DFT results

## ordered Sc₀.₅Al₀.₅N [I4₁/amd, No. 141], +1.5% biaxial strain in the (001) plane
PET-OMAD-S (machine-learned potential) results
volume: 10.1 Å³/atom